According to HSE06, GeSn6C (P3m1) has a calculated band gap of 0.00 eV.
According to PBEsol, rhombohedral Ag2CuSr3As3 (R32) (external pressure of 6 GPa) (remark: without LO-TO splitting) has a highest zone-center phonon frequency of 258 cm⁻¹.